transition-state theory on rev-vdW-DF2//r2SCAN+rVV10 predicts that the reaction O-H* + PCl3 → O-PCl2* + HCl on dried amorphous SiO2, with strained, exposed Si and 1.4 free OH per nm² (1.45 nm² cell, gas at 10 Pa) (remark: this method missed its lab check on sticking probabilities; one patch of a glass that a learned potential made; the slab has a lower form; with estimated vibrations) has a decadic logarithm of the rate coefficient in s⁻¹ for reaction out of the adsorbed state at 250 °C of -0.6.
transition-state theory on rev-vdW-DF2//r2SCAN+rVV10 gives the reaction N-H* + Ru(tmm)(CO)3 → N-Ru(CO)3(tmm·H)* (Ru(tmm)(CO)3 = tricarbonyl(trimethylenemethane)ruthenium) at a full inhibitor layer of acetic acid (bound by AcOH + NH2* → C2H3O2* + NH3; 4.3 per nm²) on a-Si3N4 with 4.3 NH2/nm² and 4.3 NH/nm² (cell footprint 1.16 nm², gas pressure set to 10 Pa) (remark: not checked against measurements; its edge-sharing tetrahedra may be unusually reactive; one patch of a glass that a learned potential made; other bonds change too; the slab has a lower form; with estimated vibrations) a decadic logarithm of the rate coefficient in s⁻¹ for reaction out of the adsorbed state at 250 °C of -12.2.
transition-state theory on rev-vdW-DF2//r2SCAN+rVV10 gives the reaction Ru(tmm)(CO)3 → Ru(tmm)(CO)2* + CO* (Ru(tmm)(CO)3 = tricarbonyl(trimethylenemethane)ruthenium) at a full inhibitor layer of benzenethiol (bound by PhSH → C6H5S* + ½ H2; 2.8 per nm²) on clean TiN(100) surface (cell footprint 1.78 nm², gas pressure set to 10 Pa) (remark: not checked against measurements; a higher saddle may lie on the way; from a constrained structure, not a true saddle; its electronic state is in doubt; other bonds change too; with estimated vibrations) a decadic logarithm of the rate coefficient in s⁻¹ for reaction out of the adsorbed state at 250 °C of 0.3.
transition-state theory on rev-vdW-DF2//r2SCAN+rVV10 gives the reaction O-[C2H5]* + MoO2Cl2 → O-MoO2Cl* + [C2H5]Cl at a full inhibitor layer of iodoethane (bound by EtI + H* → C2H5* + HI; 4.5 per nm²) on amorphous Al2O3 with 7.2 OH per nm² (1.11 nm² cell, gas at 10 Pa) (remark: not checked against measurements; from a constrained structure, not a true saddle; one patch of a glass that a learned potential made; the slab has a lower form; with estimated vibrations) a decadic logarithm of the rate coefficient in s⁻¹ for reaction out of the adsorbed state at 400 °C of 2.0.
transition-state theory on rev-vdW-DF2//r2SCAN+rVV10 gives the reaction HfCp(OMe)3 → Hf(C5H5)(OMe)2* + OMe* (HfCp(OMe)3 = (cyclopentadienyl)trimethoxohafnium) at a full inhibitor layer of butanethiol (bound by BuSH → C4H9S* + ½ H2; 5.7 per nm²) on bare Ru(0001) (1.57 nm² cell, gas at 10 Pa) (remark: not checked against measurements; a structure isn't fully relaxed; from a constrained structure, not a true saddle; with estimated vibrations) a decadic logarithm of the rate coefficient in s⁻¹ for reaction out of the adsorbed state at 250 °C of -56.8.
transition-state theory on HSE06-D3(BJ)//r2SCAN+rVV10 gives the reaction O-H* + HfCp(OMe)3 → O-Hf(OMe)3* + CpH (HfCp(OMe)3 = (cyclopentadienyl)trimethoxohafnium) on a-HfO2 (6.7 OH/nm²) (cell footprint 1.19 nm², gas pressure set to 10 Pa) (remark: r2SCAN+rVV10 missed its lab check on sticking probabilities; one patch of a glass that a learned potential made; with estimated vibrations) a decadic logarithm of the rate coefficient in s⁻¹ for reaction out of the adsorbed state at 250 °C of 3.2.